DFT results

MgScPdCu (space group F-43m) | PBEsol | θ_D from elastic constants 326.6 K
MgZnS₂ (space group Pmc2₁) | PBEsol | cell volume per atom 21 Å³ per atom